According to r2SCAN+rVV10, a cubic ScNiBi(110)/orthorhombic RuSb2(110) junction has a work of separation per unit area of 1.70 J/m^2, a shortest distance across the interface of 2.47 Å and an interface dipole Δ of -0.413 eV.
According to r2SCAN+rVV10, a cubic SrHg(110)/cubic SrTl(110) junction has a work of separation per unit area of 1.38 J/m^2, a shortest distance across the interface of 3.43 Å and a Φ(SrHg) − Φ(SrTl) of -0.404 eV.
According to r2SCAN+rVV10, Fm-3m PbF2(111) on Immm Rb2PtS2(011) has a work of separation per unit area of 0.413 J/m^2, a shortest distance across the interface of 2.64 Å and an interface dipole Δ of 1.36 eV.
At the r2SCAN+rVV10 level, a cubic HfO2(110)/orthorhombic MgTi2O5(001) junction shows a work of separation per unit area of 2.54 J/m^2, a shortest distance across the interface of 1.99 Å and an interface dipole Δ of 0.561 eV.
At the r2SCAN+rVV10 level, a tetragonal KN3(100)/hexagonal MoTe2(0001) junction shows a work of separation per unit area of 0.258 J/m^2, a shortest distance across the interface of 3.46 Å and an interface dipole Δ of -0.112 eV.
According to r2SCAN+rVV10, Ru(0001) on ThO2(111) (fluorite structure) (remark: this method failed a lab check: a work of adhesion's change between two substrates) has an interface separation energy of 1.30 J/m^2, an effective work of adhesion min(W_sep, 2γ_metal) of 1.30 J/m^2 and a wetting angle of 127 deg.
At the r2SCAN+rVV10 level, a cubic SrTiO3(100)/cubic PbSe(100) junction shows a work of separation per unit area of 0.564 J/m^2, a shortest distance across the interface of 2.72 Å and an interface dipole Δ of 0.0110 eV.
According to r2SCAN+rVV10, Pm-3m AuZn(100) on R-3 In6WO12(12-3-1) (remark: this method failed a lab check: work of separation) has a work of separation per unit area of 1.57 J/m^2.
At the r2SCAN+rVV10 level, CuPd(110) bonded to rutile-structured TiO2(101) (remark: this method failed a lab check: a work of adhesion's change between two substrates) shows an interface separation energy of 1.23 J/m^2, an effective work of adhesion min(W_sep, 2γ_metal) of 1.23 J/m^2 and a wetting angle of 112 deg.
At the r2SCAN+rVV10 level, a fcc Cu(111)/monazite-type LaVO4(011) junction (remark: this method failed a lab check: work of separation) shows a work of separation per unit area of 0.563 J/m^2.
At the r2SCAN+rVV10 level, a tetragonal BaNb7O9(001)/fcc Cu(111) junction, lattice match 4 shows a work of separation per unit area of 1.39 J/m^2, a shortest distance across the interface of 2.54 Å and a Φ(BaNb7O9) − Φ(Cu) of -2.17 eV.
According to r2SCAN+rVV10, a hexagonal NiSb(0001)/tetragonal BaO2(110) junction, lattice match 3 (remark: this method failed a lab check: work of separation) has a work of separation per unit area of 1.73 J/m^2.
According to r2SCAN+rVV10, P-6m2 LiPd(10-10) on Fm-3m TaN(100) has a work of separation per unit area of 2.31 J/m^2, a shortest distance across the interface of 2.15 Å and a Φ(LiPd) − Φ(TaN) of 1.40 eV.
According to r2SCAN+rVV10, a rhombohedral YOF(0001)/TiO2(110) (P42/mnm) junction has a work of separation per unit area of 0.731 J/m^2, a shortest distance across the interface of 1.93 Å and an interface dipole Δ of -0.914 eV.
At the r2SCAN+rVV10 level, a trigonal Ho2O2Se(01-11)/tetragonal BaSe3(001) junction shows a work of separation per unit area of 0.339 J/m^2, a shortest distance across the interface of 2.96 Å and an interface dipole Δ of -0.180 eV.
According to r2SCAN+rVV10, a hexagonal GaS(0001)/hexagonal PbI2(0001) [4H polytype] junction has a work of separation per unit area of 0.181 J/m^2, a shortest distance across the interface of 3.71 Å and an interface dipole Δ of 0.0242 eV.
At the r2SCAN+rVV10 level, I4/mcm Nb5Ge3(101) on C2/c LaNbO4(010) (remark: this method failed a lab check: work of separation) shows a work of separation per unit area of 1.35 J/m^2.
At the r2SCAN+rVV10 level, a hexagonal Ti(10-10)/cubic NaBr(100) junction (remark: this method failed a lab check: work of separation) shows a work of separation per unit area of 0.556 J/m^2.
According to r2SCAN+rVV10, a cubic NbN(100)/t-HfO2(001) junction (remark: this method failed a lab check: work of separation) has a work of separation per unit area of 2.05 J/m^2.
According to r2SCAN+rVV10, an orthorhombic CaTi2O4(001)/hexagonal Hf2S(0001) junction has a work of separation per unit area of 2.94 J/m^2, a shortest distance across the interface of 2.03 Å and a Φ(CaTi2O4) − Φ(Hf2S) of -1.62 eV.
At the r2SCAN+rVV10 level, Fdd2 Ba3P4(110) on C2/m Ga2O3(100) shows a work of separation per unit area of 0.712 J/m^2, a shortest distance across the interface of 2.36 Å and an interface dipole Δ of -0.966 eV.
According to r2SCAN+rVV10, a tetragonal CuGaSe2(101)/monoclinic AlWO4(20-1) junction has a work of separation per unit area of 0.756 J/m^2, a shortest distance across the interface of 1.96 Å and an interface dipole Δ of -0.417 eV.
At the r2SCAN+rVV10 level, a trigonal BaMg2Sb2(0001)/cubic SrF2(111) junction, lattice match 3 shows a work of separation per unit area of 0.588 J/m^2, a shortest distance across the interface of 1.94 Å and an interface dipole Δ of 1.04 eV.
At the r2SCAN+rVV10 level, a monoclinic MoO2(10-1)/fcc Cu(110) junction, lattice match 2 shows a work of separation per unit area of 1.37 J/m^2, a shortest distance across the interface of 1.87 Å and a Φ(MoO2) − Φ(Cu) of 1.57 eV.
At the r2SCAN+rVV10 level, a tetragonal Bi2OS2(001)/tetragonal Sr2TiO4(001) junction shows a work of separation per unit area of 0.852 J/m^2, a shortest distance across the interface of 2.99 Å and an interface dipole Δ of 1.91 eV.
At the r2SCAN+rVV10 level, a hexagonal Re(10-11)/rhombohedral RbLaO2(10-14) junction, lattice match 2 (remark: this method failed a lab check: work of separation) shows a work of separation per unit area of 1.47 J/m^2.
At the r2SCAN+rVV10 level, a tetragonal Sn(110)/cementite-type Cr3C(010) junction shows a work of separation per unit area of 3.51 J/m^2, a shortest distance across the interface of 2.65 Å and a Φ(Sn) − Φ(Cr3C) of -0.164 eV.
At the r2SCAN+rVV10 level, a NaCl-type TmN(100)/trirutile MgSb2O6(100) junction shows a work of separation per unit area of 1.31 J/m^2, a shortest distance across the interface of 2.15 Å and an interface dipole Δ of -3.80 eV.
According to r2SCAN+rVV10, an α-Al(100)/tetragonal CaHI(001) junction (remark: this method failed a lab check: work of separation) has a work of separation per unit area of 0.233 J/m^2.
According to r2SCAN+rVV10, I4/mcm Ba3SiO5(110) on Pnnm OsP2(001) has a work of separation per unit area of 1.53 J/m^2, a shortest distance across the interface of 1.64 Å and an interface dipole Δ of -3.34 eV.
At the r2SCAN+rVV10 level, a tetragonal CdZnTe2(100) [zincblende (110)]/sulvanite-type Cu3VSe4(110) junction shows a work of separation per unit area of 0.506 J/m^2, a shortest distance across the interface of 2.47 Å and an interface dipole Δ of -0.586 eV.
According to r2SCAN+rVV10, a cubic RuSi(110)/tetragonal SnO2(110) junction, lattice match 4 has a work of separation per unit area of 1.78 J/m^2, a shortest distance across the interface of 1.72 Å and an interface dipole Δ of -0.786 eV.